DFT results

Crystal & Symmetry & Theory & Theoretical density [g/cc] & measured \\
\hline
Fe7Co & Cmmm & DFT-r2SCAN & 8.05 & - \\
Sc2Zr2O7 & C2/m & DFT-r2SCAN & 3.96 & - \\
BaAuZn2Ga & Imm2 & DFT-r2SCAN & 7.92 & - \\
gallium antimonide & P42/mnm & r2SCAN+rVV10 & 5.29 & GaSb (zincblende, F-43m): density 5.614 g/cm³ \\
Ba6Mg7F26 & Immm & DFT-r2SCAN & 4.64 & - \\
calcium gallate & Ama2 & DFT-r2SCAN & 4.23 & - \\
Fe7Rh & Im-3m & DFT-r2SCAN & 8.43 & - \\
CePdP & P63/mmc & DFT-r2SCAN & 7.51 & - \\